{"formula": "2H-MoTe2", "sg": "P63/mmc", "case": "interstitial B", "xc": "DD-RSH-CAM", "remark": "a lower state may be missing; a charge may not be stable; this method missed its lab check", "transition level above valence band (+1/0) [eV]": 0.54, "transition level below conduction band (+1/0) [eV]": 0.60, "transition level above valence band (0/-1) [eV]": 0.74, "transition level below conduction band (0/-1) [eV]": 0.40}
{"formula": "atomic H overlayer on the Al-Rh co-terminated (110) face of RhAl", "case": "surface cell area 1.01 nm²", "xc": "rev-vdW-DF2", "work function (1.0 per nm²) [eV]": 5.06, "mean Bader charge per adsorbate (1.0 per nm²) [e]": -0.34, "work function (4.0 per nm²) [eV]": 5.10, "mean Bader charge per adsorbate (4.0 per nm²) [e]": -0.35, "work function (5.9 per nm²) [eV]": 5.00, "mean Bader charge per adsorbate (5.9 per nm²) [e]": -0.34}
{"formula": "attack of OH⁻ on Si(OH)3-OZr(OH)3 (a cluster representing zirconium silicate) that breaks the Si–O bond in water", "case": "extra explicit waters: 3, etchant: 1 M, mechanism: associative", "xc": "LC-ωPBE-D3(BJ)/SMD//B3LYP-D4", "remark": "this method missed its lab check; in ωB97M-V/SMD it lies below a neighboring minimum, so is no barrier from that side; includes the metal's uptake of water; the metal may hold too few waters; forms with a further bridge, which can be much lower, were left out", "Gibbs energy of the second transition state relative to the separated reactants (H transfer, 25 °C) [kJ/mol]": -0.2}
{"formula": "BCl* → B* + Cl* on Rh(111)", "xc": "r2SCAN+rVV10//rev-vdW-DF2", "remark": "the same calculation in rev-vdW-DF2 missed its lab check; the slab's lower magnetic state isn't used", "activation barrier from the adsorbed reactant [eV]": 0.96}
{"formula": "amorphous In-Ga mixed oxide with a molar In-to-Ga ratio of 1:2", "case": "O atom (bonded to 1 In and 3 Ga; 2.81 Å from the defect) at an O vacancy holding one H (charge +1; as H on metal; the missing O was bonded to 1 In and 3 Ga; nearest metals Ga at 2.1 Å, Ga at 2.1 Å, In at 2.2 Å, Ga at 2.4 Å and Ga at 3.2 Å)", "xc": "LAK on r2SCAN geometries", "remark": "such values missed their lab check; a learned potential made the glass", "quadrupole coupling C_Q of ¹⁷O [MHz]": 4.05}
{"formula": "interstitial Bi in fluorinated silica glass (SiOF) containing 7% F", "case": "charge +3, Fermi level at the gap centre, ⟨lowest-energy site⟩ averaged over the simulation cells", "xc": "r2SCAN+rVV10 on r2SCAN geometries", "remark": "not checked against measurements; the glass is a bond-switching model", "solution energy (against bulk Bi) [eV]": 7.32, "solution energy (against a free Bi atom) [eV]": 4.78}
{"formula": "4H-SiC", "case": "vacancy-As pair (v_C–As_Si), 4H polytype, charge +2, spin 1/2, on the hexagonal site of C and the hexagonal site of Si, about C3v symmetry, nucleus: Si with 3 C at 1.84 to 1.85 Å, 3.18 Å from the atom with the most spin, mean of 3 alike", "xc": "r2SCAN on HSE06 geometries", "remark": "the isotropic part lacks core polarization", "isotropic ²⁹Si hyperfine coupling a [MHz]": -62.4, "axial ²⁹Si hyperfine coupling b (A∥ = a + 2b) [MHz]": -12.3}
{"formula": "amorphous MgAl2O4 network", "case": "reaction Al-O + H2O → Al-OH + H-O of one molecule with one Al-O bond, for the bond with the lowest-lying transition state identified", "xc": "r2SCAN+rVV10", "remark": "barely checked against measurements; a learned potential made the glass; probably about 0.2 eV too low, to judge by coupled cluster on molecules; the search is unsure in glasses with a metal; the molecule may have easier ways to react; includes the molecule's move from another atom, where it may react more easily", "activation barrier (from the molecule's lowest state beside the bond) [eV]": 0.52}